Computed values

[HSE06 ΔSCF on r2SCAN geometries] non-crystalline InGaZnO4, Ga atom (neighbours O at 1.85, 1.87 and 1.92 Å; H at 1.60 Å; nearest metal Ga at 2.97 Å; 1.6 Å from the defect) at interstitial H (charge -1; as H on metal; nearest metals Ga at 1.6 Å, Zn at 2.0 Å, Ga at 2.8 Å, In at 3.0 Å and Ga at 3.3 Å) (remark: not checked against measurements; a learned potential made the glass; usually not the lowest form at this charge; includes a lasting rearrangement of the glass; without the cell's charged background, about 0.2 eV higher per unit of positive charge): E_B(Ga 2p) − ⟨E_B(Ga 2p, defect-free film)⟩ = 0.02 eV